Task: estimate the DFT-PBE result for rock-salt TaC (biaxial ε_∥ = -0.8%, (001) plane) (remark: without LO-TO splitting).
Answer: highest phonon wavenumber at q = 0 (without LO–TO splitting) 566 1/cm

Q: What does DFT-PBEsol give for B2 CoAl in No. 221 (+1.5% strain applied along the [111] axis) (remark: without LO-TO splitting)?
A: The highest phonon wavenumber at q = 0 (without LO–TO splitting) is 344 1/cm.

Task: estimate the PET-OMat-S (machine-learned potential) result for TaIrCo2 in P4/mmm (+2.25% shear strain between [110] and [001]) (remark: without LO-TO splitting).
Answer: highest phonon wavenumber at q = 0 (without LO–TO splitting) 243 1/cm

Task: estimate the DFT-PBEsol result for GeSnSe4 in No. 74 (remark: without LO-TO splitting).
Answer: highest phonon wavenumber at q = 0 (without LO–TO splitting) 238 1/cm

Q: What does DFT-PBEsol give for cubic Li3Bi in No. 225 (uniaxial strain ∥ [111]: -2.25%, transverse dimensions constant) (remark: without LO-TO splitting)?
A: The highest phonon wavenumber at q = 0 (without LO–TO splitting) is 351 1/cm.

Q: What does PET-OMAD-S (machine-learned potential) give for Be in No. 194 (biaxial ε_∥ = +0.8%, (0001) plane) (remark: without LO-TO splitting)?
A: The highest phonon wavenumber at q = 0 (without LO–TO splitting) is 694 1/cm.

Task: estimate the MACE-MPA-0 (machine-learned potential) result for SiSn in No. 225 (biaxial ε_∥ = -0.75%, (001) plane) (remark: without LO-TO splitting).
Answer: highest phonon wavenumber at q = 0 (without LO–TO splitting) 187 1/cm

Task: estimate the MACE-MPA-0 (machine-learned potential) result for Na2OsBr6 in Fm-3m (remark: without LO-TO splitting).
Answer: highest phonon wavenumber at q = 0 (without LO–TO splitting) 208 1/cm

Task: estimate the PET-OMAD-S (machine-learned potential) result for Cu7Ga in No. 10 (remark: without LO-TO splitting).
Answer: highest phonon wavenumber at q = 0 (without LO–TO splitting) 249 1/cm

Q: What does SevenNet-0 (machine-learned potential) give for Zn2SSe in P3m1 (+2% biaxial strain in the (0001) plane, other dimensions held) (remark: without LO-TO splitting)?
A: The highest phonon wavenumber at q = 0 (without LO–TO splitting) is 251 1/cm.

Task: estimate the SevenNet-l3i5 (machine-learned potential) result for B2 TiFe (remark: without LO-TO splitting).
Answer: highest phonon wavenumber at q = 0 (without LO–TO splitting) 180 1/cm

Q: What does PET-OMat-S (machine-learned potential) give for ZnSnPAs in No. 25 (-1% strain applied along the [010] axis) (remark: without LO-TO splitting)?
A: The highest phonon wavenumber at q = 0 (without LO–TO splitting) is 303 1/cm.

Task: estimate the DFT-PBEsol result for TaNbRu2 in No. 123 (remark: without LO-TO splitting).
Answer: highest phonon wavenumber at q = 0 (without LO–TO splitting) 205 1/cm

Task: estimate the SevenNet-0 (machine-learned potential) result for InAlSn4N2 in No. 187 (remark: without LO-TO splitting).
Answer: highest phonon wavenumber at q = 0 (without LO–TO splitting) 418 1/cm

Task: estimate the DFT (LDA) result for GaAl2AsSb2 in No. 156 (biaxial ε_∥ = -0.75%, (0001) plane) (remark: without LO-TO splitting).
Answer: highest phonon wavenumber at q = 0 (without LO–TO splitting) 362 1/cm

Q: What does SevenNet-0 (machine-learned potential) give for InGa4P3Sb2 in Cm (remark: without LO-TO splitting)?
A: The highest phonon wavenumber at q = 0 (without LO–TO splitting) is 331 1/cm.

Task: estimate the DFT-PBE result for MnFePtNi in No. 47 (remark: without LO-TO splitting).
Answer: highest phonon wavenumber at q = 0 (without LO–TO splitting) 267 1/cm

Q: What does PET-OMAD-S (machine-learned potential) give for B20 PtAl in No. 198 (remark: without LO-TO splitting)?
A: The highest phonon wavenumber at q = 0 (without LO–TO splitting) is 334 1/cm.

Task: estimate the PW91 result for CsCl-type YRh (P = 2 GPa) (remark: without LO-TO splitting).
Answer: highest phonon wavenumber at q = 0 (without LO–TO splitting) 146 1/cm

Task: estimate the DFT (r2SCAN) result for hcp Re in P63/mmc (+1.5% biaxial strain in the (0001) plane) (remark: without LO-TO splitting).
Answer: highest phonon wavenumber at q = 0 (without LO–TO splitting) 102 1/cm

Q: What does PET-OMat-S (machine-learned potential) give for TiHf2NbO8 in No. 47 (remark: without LO-TO splitting)?
A: The highest phonon wavenumber at q = 0 (without LO–TO splitting) is 765 1/cm.

Q: What does MACE-MPA-0+D3(BJ) (machine-learned potential) give for 1T-HfSe2 in P-3m1 (+2% biaxial strain in the (0001) plane) (remark: without LO-TO splitting)?
A: The highest phonon wavenumber at q = 0 (without LO–TO splitting) is 201 1/cm.

Q: What does GFN1-xTB (tight binding) give for a two-dimensional (2D) nanosheet of PtSe2 (remark: without LO-TO splitting)?
A: The highest phonon wavenumber at q = 0 (without LO–TO splitting) is 218 1/cm.

Q: What does MACE-MPA-0 (machine-learned potential) give for TiSiC2 in P63mc (remark: without LO-TO splitting)?
A: The highest phonon wavenumber at q = 0 (without LO–TO splitting) is 634 1/cm.